Calculated properties

a-SiO2 with an OH site density of 4.1 sites/nm², reaction [C4H6O2]H* + RuO4 → [C4H6O2]ORuO2(OH)* at a full inhibitor layer of butanoic acid (bound by nPrCOOH + OH* → C4H7O2* + H2O; 3.4 per nm²), 1.45 nm² of surface per supercell by r²SCAN+rVV10 (remark: one patch of a glass that a learned potential made; the slab has a lower form) → interatomic distance between the reacting hydrogen and oxygen atoms at the transition state 1.15 angstrom, interatomic distance between the reacting carbon and oxygen atoms at the transition state 2.47 angstrom, interatomic distance between the reacting carbon and hydrogen atoms at the transition state 1.43 angstrom
a-HfO2 with an OH site density of 6.7 sites/nm², reaction [C4H9O3P]H* + MoO2Cl2 → [C4H9O3P]MoOCl2(OH)* at a full inhibitor layer of butylphosphonic acid (bound by BuPO3H2 + OH* → PC4H10O3* + H2O; 3.3 per nm²), less one molecule per cell,, 1.19 nm² of surface per supercell by r²SCAN+rVV10 (remark: one patch of a glass that a learned potential made) → d_short(H-O) of the reacting pairs at the TS 1.16 angstrom, longer of the two reacting H-O distances at the TS 1.27 angstrom, interatomic distance between the reacting molybdenum and oxygen atoms at the transition state 2.13 angstrom
a-Al2O3 with an OH site density of 7.2 sites/nm², reaction O-H* + AlMe2(OiPr) → O-AlMe2* + iPrOH (AlMe2(OiPr) = isopropoxodimethylaluminium) at a full inhibitor layer of bis(dimethylamino)dimethylsilane (bound by SiMe2(NMe2)2 + H* → SiC4H12N* + C2H7N; 1.8 per nm²), 1.11 nm² of surface per supercell by r²SCAN+rVV10 (remark: one patch of a glass that a learned potential made; the slab has a lower form) → d_short(H-O) of the reacting pairs at the TS 1.21 angstrom, longer of the two reacting H-O distances at the TS 1.24 angstrom, d_short(Al-O) of the reacting pairs at the TS 1.87 angstrom, longer of the two reacting Al-O distances at the TS 1.92 angstrom
bare TiN(100), reaction [C4H10O3Si]H* + MoO2Cl2 → [C4H10O3Si]MoOCl2(OH)* at a full inhibitor layer of butyltrihydroxysilane (bound by Si(nBu)(OH)3 → SiC4H11O3* + ½ H2; 5.6 per nm²), 1.78 nm² cell by r²SCAN+rVV10 → d_short(H-O) of the reacting pairs at the TS 0.98 angstrom, longer of the two reacting H-O distances at the TS 1.73 angstrom, interatomic distance between the reacting molybdenum and oxygen atoms at the transition state 2.75 angstrom
bare Cu(111) surface, reaction [CH2S]H* + RuO4 → [CH2S]ORuO2(OH)* at a full inhibitor layer of methanethiol (bound by MeSH → CH3S* + ½ H2; 6.1 per nm²), 1.48 nm² of surface per supercell by r²SCAN+rVV10 → interatomic distance between the reacting hydrogen and oxygen atoms at the transition state 1.03 angstrom, interatomic distance between the reacting carbon and oxygen atoms at the transition state 2.76 angstrom, interatomic distance between the reacting carbon and hydrogen atoms at the transition state 1.71 angstrom
wurtzite-type CoO(0001) surface with a bridging OH coverage of 5.7 nm⁻² (model of the native oxide of Co), reaction Ru(EtCp)2 → C14H17Ru* + H* (by C-H scission, and then H2O leaves to the gas; Ru(EtCp)2 = bis(ethylcyclopentadienyl)ruthenium) at a full inhibitor layer of acetic acid (bound by AcOH + OH* → C2H3O2* + H2O; 5.7 per nm²), less one molecule per cell,, 1.40 nm² of surface per supercell by r²SCAN+rVV10 → interatomic distance between the reacting hydrogen and oxygen atoms at the transition state 1.21 angstrom, interatomic distance between the reacting carbon and cobalt atoms at the transition state 2.19 angstrom, interatomic distance between the reacting carbon and hydrogen atoms at the transition state 1.44 angstrom, interatomic distance between the reacting oxygen and cobalt atoms at the transition state 2.93 angstrom
amorphous Si3N4 with 4.3 NH2 and 4.3 NH per nm², reaction N-H* + HfCp(OMe)3 → N-Hf(C5H5)(OMe)2* + MeOH (HfCp(OMe)3 = (cyclopentadienyl)trimethoxohafnium) at a full inhibitor layer of acetic acid (bound by AcOH + NH2* → C2H3O2* + NH3; 4.3 per nm²), less one molecule per cell,, 1.16 nm² cell by r²SCAN+rVV10 (remark: one patch of a glass that a learned potential made; the slab has a lower form) → interatomic distance between the reacting hydrogen and oxygen atoms at the transition state 1.17 angstrom, interatomic distance between the reacting hafnium and nitrogen atoms at the transition state 2.33 angstrom, interatomic distance between the reacting nitrogen and hydrogen atoms at the transition state 1.32 angstrom, interatomic distance between the reacting hafnium and oxygen atoms at the transition state 2.29 angstrom